[r2SCAN] Ca2Bi2O7 in Imma: volume = 14.1 Å³/atom
[r²SCAN+U+rVV10] WMoO6 in P-1: volume = 12.7 Å³/atom
[HSE06] Mg23OsMo8O48 in R3: volume = 10.4 Å³/atom
[HSEsol] EuMgIn11Al3F24 in Cmmm: volume = 17.1 Å³/atom
[r²SCAN+rVV10] K2SbAs in P21/c: volume = 33.7 Å³/atom
[HSE06] SrLaAlTiO6 in R3: volume = 11.3 Å³/atom
[r2SCAN] Nb3Ir5 in Amm2: volume = 15.4 Å³/atom
[r2SCAN] Au2Ta12N11 in R-3m: volume = 11.6 Å³/atom